Calculated properties

AB-type thermal ALD process for Ni₂Al₃ (A = Ni(Me-amd)2, B = Al(CH₃)₃) on Ni₂Al₃(101̄1) with Al termination, doses: 10 Pa for 2 s then 100 Pa for 10 s, with 5 s purges, Me-amd: N,N'-dimethylacetamidinate
functional: a mean-field microkinetic model on RPBE//rev-vdW-DF2 (worse than guessing on published processes)
remark: this model missed its lab check; growth from the precursor alone may be false; the precursor already loosens a ligand as it lands; the model has no sink for the precursor's carbon, so any that stays limits growth; saturation is unsure, as dense layers rebuild the surface; no growth of Ni2Al3, with solid C favoured; that may be false, as this functional puts deposition too far uphill; the co-reactant alone keeps depositing its own metal; a gap in growth may be false, as a full layer can jam in the model
net areal density of Al atoms added per cycle at 300 °C: 0.34 atoms/nm²
net areal density of Ni atoms added per cycle at 300 °C: 0.00 atoms/nm²

thermal ALD of NiAl on Al/Ni-terminated NiAl(110) from NiCp(NO), then AlH3(N(CH3)3), doses: 10 Pa for 2 s then 100 Pa for 10 s, with 5 s purges
functional: a mean-field microkinetic model on r²SCAN+rVV10//rev-vdW-DF2 (worse than guessing on published processes)
remark: this model missed its lab check; the model has no sink for the precursor's carbon, so any that stays limits growth; saturation is unsure, as dense layers rebuild the surface; the cycles deposit an excess of the co-reactant's metal, with solid AlN favoured; the co-reactant alone keeps depositing its own metal; not yet steady
net areal density of Al atoms added per cycle at 300 °C: 42000 atoms/nm²
net areal density of Ni atoms added per cycle at 300 °C: 0.044 atoms/nm²

thermal ALD of RuAl on Al/Ru-terminated RuAl(110) from Ru(tmm)(CO)3, then Al(C2H5)3, doses: 10 Pa for 2 s then 100 Pa for 10 s, with 5 s purges, tmm: trimethylenemethane
functional: a mean-field microkinetic model on optB88-vdW//rev-vdW-DF2 (worse than guessing on published processes)
remark: this model missed its lab check; the model has no sink for the precursor's carbon, so any that stays limits growth; no growth of RuAl, with solid C favoured; that may be false, as this functional puts deposition too far uphill
net areal density of Al atoms added per cycle at 100 °C: 0.0072 atoms/nm²
net areal density of Ru atoms added per cycle at 100 °C: 0.00 atoms/nm²
net areal density of Al atoms added per cycle at 200 °C: 0.00 atoms/nm²
net areal density of Ru atoms added per cycle at 200 °C: 0.00 atoms/nm²
net areal density of Al atoms added per cycle at 400 °C: 0.00 atoms/nm²
net areal density of Ru atoms added per cycle at 400 °C: 0.00 atoms/nm²